At the r2SCAN+rVV10 level, one Ca atom on a free-standing h-BN sheet, one layer thick, with a 21.8° grain boundary built from 5-7 dislocation cores with N-N bonds (transition state for permeation through the layer) shows a height above the sheet's mid-plane of -0.14 Å, a Bader charge of Ca of 1.48 e, a Hirshfeld moment of Ca of 0.00 μB, a net spin moment of 0 μB, a shortest Ca-N distance of 2.08 Å and a shortest Ca-B distance of 2.42 Å.
At the r2SCAN+rVV10 level, one Al atom on free-standing monolayer 1H-WSe2 with two neighbouring Se vacancies in the upper face (where it lands from below) (remark: this method missed its lab check) shows a height above the sheet's mid-plane of -3.48 Å.
At the r2SCAN+rVV10 level, one potassium atom on free-standing monolayer 1H-MoTe2 with oxygen in place of one tellurium of the upper face (transition state for permeation through the layer) shows a height above the sheet's mid-plane of -1.66 Å, a Bader charge of K of 0.72 e, a Hirshfeld moment of K of 0.01 μB, a net spin moment of 1 μB, a shortest K-O distance of 2.68 Å and a shortest K-Te distance of 2.85 Å.
At the r2SCAN+rVV10 level, single Cd atom on suspended single-layer 1T-PtSe2 with one V_Se in the top face (deposited from above, final relaxed position) (remark: this method missed its lab check) shows a height above the sheet's mid-plane of 1.52 Å.
At the rev-vdW-DF2 level, single Ru atom on freestanding 1H-TaS2 monolayer with one S vacancy in the top S layer (transition state for permeation through the layer) shows a height above the sheet's mid-plane of 0.76 Å, a Bader charge of Ru of 0.00 e, a Hirshfeld moment of Ru of 0.64 μB, a net spin moment of 1.07 μB, a shortest Ru-S distance of 2.28 Å and a shortest Ru-Ta distance of 2.57 Å.
At the r2SCAN+rVV10 level, Sn/GaS monolayer with one upper-face S monovacancy (one Sn atom, no substrate) (transition state for permeation through the layer) shows a height above the sheet's mid-plane of -0.09 Å, a Bader charge of Sn of 0.48 e, a Hirshfeld moment of Sn of 0.00 μB, a net spin moment of 0 μB, a shortest Sn-Ga distance of 2.47 Å and a shortest Sn-S distance of 2.60 Å.
At the r2SCAN+rVV10 level, single Na atom on freestanding 1H-MoS2 monolayer with one S vacancy in the top S layer (adsorption minimum, atom coming from beneath the sheet) (remark: this method missed its lab check) shows a height above the sheet's mid-plane of -3.57 Å.
At the rev-vdW-DF2 level, one Sc atom on free-standing monolayer 1H-NbS2 with one S vacancy in the upper face (at the transition state for passing through) shows a height above the sheet's mid-plane of 1.01 Å, a Bader charge of Sc of 1.64 e, a Hirshfeld moment of Sc of 0.00 μB, a net spin moment of 0 μB, a shortest Sc-S distance of 2.43 Å and a shortest Sc-Nb distance of 3.16 Å.
According to r2SCAN+rVV10, one iridium atom on free-standing monolayer 1H-MoTe2 with oxygen in place of one tellurium of the upper face (adsorption minimum, atom coming from beneath the sheet) (remark: this method missed its lab check) has a height above the sheet's mid-plane of -2.80 Å.
At the r2SCAN+rVV10 level, one Ti atom on a free-standing 1H-MoS2 sheet with a MoS3 vacancy complex cut from the top side, three S neighbours of the missing Mo being absent (deposited from above, final relaxed position) (remark: this method missed its lab check) shows a height above the sheet's mid-plane of -0.17 Å.
According to r2SCAN+rVV10, one Hf atom on free-standing monolayer 1H-WS2 with O in place of one S of the upper face (at the transition state for passing through) has a height above the sheet's mid-plane of 0.69 Å, a Bader charge of Hf of 1.81 e, a Hirshfeld moment of Hf of 0.00 μB, a net spin moment of 0 μB, a shortest Hf-O distance of 1.96 Å and a shortest Hf-S distance of 2.50 Å.
At the r2SCAN+rVV10 level, one platinum atom on free-standing monolayer 1H-MoS2 with oxygen in place of one sulfur of the upper face (adsorption minimum, atom coming from beneath the sheet) (remark: this method missed its lab check) shows a height above the sheet's mid-plane of -2.73 Å.
At the r2SCAN+rVV10 level, one silver atom on free-standing monolayer 1H-WS2 with oxygen in place of one sulfur of the upper face (deposited from above, final relaxed position) (remark: this method missed its lab check) shows a height above the sheet's mid-plane of 3.36 Å.
At the r2SCAN+rVV10 level, one tantalum atom on free-standing monolayer 1H-WSe2 with oxygen in place of one selenium of the upper face (adsorption minimum, atom coming from beneath the sheet) (remark: this method missed its lab check) shows a height above the sheet's mid-plane of -3.61 Å.
At the r2SCAN+rVV10 level, one Ga atom on free-standing monolayer 1H-MoS2 with O in place of one S of the upper face (where it lands from below) (remark: this method missed its lab check) shows a height above the sheet's mid-plane of -3.45 Å.
At the rev-vdW-DF2 level, one K atom on free-standing monolayer 1H-TaS2 with one S vacancy in the upper face (where it lands from below) (remark: the same calculation in r2SCAN+rVV10 missed its lab check) shows a height above the sheet's mid-plane of -3.75 Å.